Computed values

When Ge incorporated on the N sublattice (next to 6 Y) in rhombohedral Y3AlN4 (R-3m, No. 166) (substituted fraction x = 1/16) is calculated with MACE-MPA-0+D3(BJ) (machine-learned potential), the energy of substitution is 5.86 eV.
We ran LDA on Bi incorporated on the Si sublattice in hexagonal ordered Sn1.5Si1.5N4 (P-6, No. 174) (substituted fraction x = 1/6) (remark: doubtful: it includes the strain energy of another functional's geometry) and found that its energy of substitution is 6.75 eV.
We ran PBEsol on Te substituting for Cl in Li3OCl (Pm-3m) (1 in 8) and found that its energy of substitution is 3.79 eV.
When Ca incorporated on the Ge sublattice in cubic GeC7 (P-43m, No. 215) (substituted fraction x = 1/8) is calculated with PBEsol (remark: doubtful: it includes the strain energy of another functional's geometry), the energy of substitution is 8.34 eV.
We ran r²SCAN on Sn incorporated on the Sb sublattice in cubic Na3SbO4 (P-43n, No. 218) (substituted fraction x = 1/4) and found that its energy of substitution is 2.51 eV.
When S incorporated on the F sublattice (site 2 of 3) in monoclinic Li6F5Cl (P2/m, No. 10) (substituted fraction x = 1/10) is calculated with LDA (remark: doubtful), the energy of substitution is 5.60 eV.
We ran MACE-MPA-0 (machine-learned potential) on P incorporated on the Te sublattice (6-fold site) in rhombohedral InSbSTe2 (R3m, No. 160) (substituted fraction x = 1/14) (remark: doubtful: it includes the strain energy of another functional's geometry) and found that its energy of substitution is 1.21 eV.
When Si incorporated on the Bi sublattice (site 1 of 2) in rhombohedral Bi2RuScO6 (R3, No. 146) (substituted fraction x = 1/6) is calculated with MACE-MPA-0 (machine-learned potential), the energy of substitution is -1.52 eV.
We ran LDA on Zn incorporated on the Co sublattice in rhombohedral CoAgAl4 (R-3m, No. 166) (substituted fraction x = 1/4) (remark: doubtful: it includes the strain energy of another functional's geometry) and found that its energy of substitution is 1.02 eV.
When Cd incorporated on the Sn sublattice in A15 Nb3Sn (Pm-3n, No. 223) (substituted fraction x = 1/8) is calculated with PBEsol, the energy of substitution is 1.70 eV.
We ran PBE on Ge incorporated on the Sb sublattice in trigonal ordered InP0.5Sb0.5 (P3m1, No. 156) (substituted fraction x = 1/9) (remark: doubtful) and found that its energy of substitution is 0.48 eV.
We ran SCAN on I incorporated on the S sublattice (next to 3 Ta) in hexagonal TaMoS4 (P-6m2, No. 187) (substituted fraction x = 1/16) (remark: doubtful: it includes the strain energy of another functional's geometry) and found that its energy of substitution is 0.67 eV.
We ran LDA on Al substituting for Zn in rock-salt ZnO (Fm-3m) (1 in 16) (remark: doubtful: it includes the strain energy of another functional's geometry) and found that its energy of substitution is -2.44 eV.
When Bi incorporated on the Ge sublattice in orthorhombic ordered Ge0.5Sn0.5O2 (Cmmm, No. 65) (substituted fraction x = 1/4) is calculated with PBEsol, the energy of substitution is 2.93 eV.
We ran LDA on As incorporated on the Ge sublattice in cubic ordered Ta3Sn0.5Ge0.5 (Pm-3, No. 200) (substituted fraction x = 1/4) (remark: doubtful: it includes the strain energy of another functional's geometry) and found that its energy of substitution is -0.08 eV.
We ran SevenNet-0 (machine-learned potential) on Mg incorporated on the Na sublattice in tetragonal Na2Ti2Sb2O (I4/mmm, No. 139) (substituted fraction x = 1/10) (remark: doubtful: it relaxed to a cell whose proportions differ from the given one's by over 8%) and found that its energy of substitution is 0.31 eV.
We ran MACE-MPA-0 (machine-learned potential) on Fe incorporated on the W sublattice in trigonal WMoS2Te2 (P3m1, No. 156) (substituted fraction x = 1/4) (remark: doubtful: it includes the strain energy of another functional's geometry) and found that its energy of substitution is 1.04 eV.
When Ga incorporated on the In sublattice in rhombohedral InF3 (R-3c, No. 167) (substituted fraction x = 1/8) is calculated with optB88-vdW, the energy of substitution is -0.29 eV.
When Ge substituting for Si in beta-Si3N4 (P63/m) (1 in 12) is calculated with MACE-MPA-0 (machine-learned potential), the energy of substitution is 2.52 eV.
We ran rev-vdW-DF2 on Ga incorporated on the Sn sublattice in trigonal TiSnTe4 (P3m1, No. 156) (substituted fraction x = 1/4) (remark: doubtful: it includes the strain energy of another functional's geometry) and found that its energy of substitution is -0.14 eV.
We ran PBE on Bi incorporated on the Se sublattice in a sheet of GaSe (substituted fraction x = 1/18) and found that its energy of substitution is 2.34 eV.
When P incorporated on the S sublattice in a sheet of WS2 (substituted fraction x = 1/24) is calculated with PET-OMat-S (machine-learned potential), the energy of substitution is 1.25 eV.
We ran MACE-MPA-0+D3(BJ) (machine-learned potential) on Te incorporated on the P sublattice in cubic ordered GaAs0.75P0.25 (P-43m, No. 215) (substituted fraction x = 1/4) and found that its energy of substitution is 0.28 eV.
We ran PBEsol on Zr incorporated on the Ti sublattice (site 1 of 2) in orthorhombic ordered Hf0.25Ti0.75N (Cmmm, No. 65) (substituted fraction x = 1/12) and found that its energy of substitution is 0.16 eV.
When Nb incorporated on the Zr sublattice (site 2 of 2) in tetragonal ordered Hf0.25Zr0.75O2 (P-4m2, No. 115) (substituted fraction x = 1/12) is calculated with PBEsol, the energy of substitution is 3.37 eV.
When Cl incorporated on the Se sublattice (site 2 of 7) in monoclinic TiPt3SSe7 (Pm, No. 6) (substituted fraction x = 1/14) is calculated with PBE (remark: doubtful: it includes the strain energy of another functional's geometry), the energy of substitution is 0.60 eV.
When In incorporated on the Pb sublattice in cotunnite (PbCl2) (Pnma, No. 62) (substituted fraction x = 1/8) is calculated with LDA (remark: doubtful: it includes the strain energy of another functional's geometry), the energy of substitution is 1.29 eV.
When P incorporated on the Te sublattice (site 1 of 2) in monoclinic Cu2CdGeTe4 (C2, No. 5) (doped at 1 in 20, biaxially strained by +0.75% in the (110) plane) is calculated with PBE (remark: doubtful), the energy of substitution is 0.66 eV.
When Yb incorporated on the Ti sublattice in hexagonal TiO2 (P6_222, No. 180) (substituted fraction x = 1/9) is calculated with r²SCAN (remark: doubtful: it includes the strain energy of another functional's geometry), the energy of substitution is 3.47 eV.
We ran PET-OMAD-S (machine-learned potential) on Pb incorporated on the Al sublattice in tetragonal ordered AlSb0.5As0.5 (P-4m2, No. 115) (substituted fraction x = 1/16) and found that its energy of substitution is 1.25 eV.
When Zn incorporated on the Al sublattice in tetragonal CuAlSi2N4 (I-4, No. 82) (substituted fraction x = 1/4) is calculated with MACE-MPA-0 (machine-learned potential), the energy of substitution is 2.03 eV.
We ran PET-OMat-S (machine-learned potential) on Si incorporated on the Al sublattice in chalcopyrite CuAlS2 (substituted fraction x = 1/8) and found that its energy of substitution is 2.43 eV.